Calculated properties

| Crystal | Space group | System | Theory | Remark | Result |
|---|---|---|---|---|---|
| a-GaZnO (Ga:Zn = 1:5) | - | O atom (bonded to 4 Zn at 1.97 to 2.09 Å), defect-free, quenched sample 3 | LAK on r2SCAN geometries | such values missed their lab check; a learned potential made the glass | ¹⁷O C_Q 2.18 MHz |
| (110) surface of ZnF₂ with one extra ZnF₂ unit | - | ligand transfer F* + SiCl2(CH3)2 → Cl* + SiFCl(CH3)2, which hands Cl to the added Zn atom (originally bonded to 5 F), 1.65 nm² cell | rev-vdW-DF2//r2SCAN+rVV10 | not checked against measurements; the product has a lower form | ΔE_rxn (separated reactants → separated products) -0.64 eV; reaction energy of the product desorption step 1.01 eV |
| gaseous In(C5Me5) | - | name: (pentamethylcyclopentadienyl)indium | binary-encounter-Bethe (BEB) theory on G0W0 levels//ωB97X-D3(BJ) | this method missed its lab check | peak value of the total electron ionisation cross-section Q_ion 32.2 Å² |
| gaseous NbPhF4 | - | name: tetrafluoro(phenyl)niobium | G0W0@ωB97X-D3(BJ)//ωB97X-D3(BJ) | not checked against measurements | binding energy of the occupied level numbered 1 from the HOMO, degenerate sets counted once 9.8 eV; binding energy of the occupied level numbered 2 from the HOMO, degenerate sets counted once 11.2 eV; binding energy of the occupied level numbered 3 from the HOMO, degenerate sets counted once 12.7 eV; binding energy of the occupied level numbered 4 from the HOMO, degenerate sets counted once 13.1 eV; binding energy of the occupied level numbered 5 from the HOMO, degenerate sets counted once 13.9 eV; binding energy of the occupied level numbered 6 from the HOMO, degenerate sets counted once 14.4 eV |
| monoclinic ZrO2 | P21/c | Si on Zr's site next to Ta on Zr's site, charge 0, spin 1/2, about C1 symmetry, nucleus: Si with 3 O at 1.66 to 1.69 Å, part of the defect and with the most spin | PBEsol on HSE06 geometries | this charge is never the stable one | N↑ − N↓ in the atom's Voronoi cell 0.558 electrons |
| (101) surface of α-cristobalite SiO₂ with 4.9 Q³ silanols/nm² | - | band of the Si-O stretch of OH bonded to Si (2 modes per cell) at the reacting site before the step Mg-O-H* + Hf(NMe2)4 → Mg-O-Hf(NMe2)3* + HNMe2 (earlier: MgCp2 binds at O-H and loses Cp as CpH, then H2O replaces the grafted group's Cp with OH, releasing CpH), 1.6 nm² cell | GGA-PBEsol | such values missed their lab check in r2SCAN+rVV10; other bonds also changed, which the equation doesn't show | intensity-weighted mean harmonic frequency 878 cm-1 |
| aqueous oxidation of the Si-H bond in SiH₃-H by H₂O₂ with HCl | - | 3 further explicit waters, etchant at 1 mol/L, its parts already together, one-step oxidation | ωB97M-V/SMD//B3LYP-D4 | this method missed its lab check | gas-phase electronic energy component of the Gibbs free energy of activation at 25 °C 147.9 kJ mol⁻¹; solvation part of ΔG_act (continuum model, T = 25 °C) -42.6 kJ mol⁻¹; zero-point energy contribution to the Gibbs free energy of activation at 25 °C 1.6 kJ mol⁻¹; ΔH‡_thermal (25 °C, excl. ZPE) -1.4 kJ mol⁻¹; contribution of the entropy of activation to ΔG‡ at 25 °C (−TΔS‡) 42.2 kJ mol⁻¹ |
| a-InGaO (In:Ga = 1:1) | - | Ga atom (bonded to 4 O; 3.66 Å from the defect) at an O vacancy holding one H (charge +1; as H on metal; the missing O was bonded to 3 Ga; nearest metals Ga at 1.7 Å, Ga at 2.0 Å, Ga at 2.3 Å, Ga at 3.3 Å and In at 3.5 Å) | LAK on r2SCAN geometries | such values missed their lab check; a learned potential made the glass | C_Q (e²qQ/h) of ⁷¹Ga 13.1 MHz |
| β-Si₃N₄(0001) slab capped with 6.0 NH₂/nm² and 6.0 NH/nm² | - | etch step (*N)Si(OH)3 + H2O(g) + H2O(g) → *NH + H2O(g) + Si(OH)4(g) (H2O breaking the last Si-N back bond, with a second H2O as the proton's relay; once the site has reacted with 2 H2O), 1.50 nm² cell | rev-vdW-DF2//r2SCAN+rVV10 | not checked against measurements | E(slab with both reactants co-adsorbed) − E(slab) − ΣE(isolated molecules) -1.21 eV; ΔE (separated reactants → separated products) -0.03 eV; reaction energy from separated reactants to adsorbed products -1.46 eV; ΔE for desorbing both volatile reaction products 1.42 eV |
| first transition state in the aqueous cleavage of the Ge-Ge bond of Ge(GeH3)(OH)2-GeH3 (a cluster model of germanium) by HF | - | 1 further explicit water, etchant at 1 mol/L, direct path with no adduct; at this point: Ge-F forms, Ge-Ge breaks and H transfer | ωB97M-V/SMD//B3LYP-D4 | - | Wiberg bond index of the Ge–Ge bond to the leaving group 0.29; IAO net charge q(Ge) of the central atom 1.28 e; leaving-germanium IAO charge -0.24 e; Ge-F WBO (bond being formed) 0.48 |
| an extra S atom in amorphous TaN | - | mean over cells, without zero-point energy | r²SCAN | not checked against measurements; the glass itself settled at a saddle, which makes this unsure; one hop may have a higher saddle; leaves out a cell with no converged saddle; for H in metallic glasses such barriers are mostly above the measured ones; a learned potential made the glass | permeation activation energy (per atom, referenced to gas-phase triplet S₂) 3.15 eV |
| short-circuited capacitor of tetragonal P4mm KNbO₃(001) with Ru-terminated RuAl(001) electrodes | - | 16 cation planes thick, ending in NbO2 below and KO above, CsCl-type RuAl strained to fit the film, abrupt single-domain model, polarized toward the top interface, planes counted from the interface that the polarization points away from | r2SCAN+rVV10 | not checked against measurements; the electrode is strained by up to 5.8% | average Bader charge of the cations in cation plane 13 2.86 e; average Bader charge of the cations in cation plane 14 0.83 e; average Bader charge of the cations in cation plane 15 2.80 e; average Bader charge of the cations in cation plane 16 0.78 e |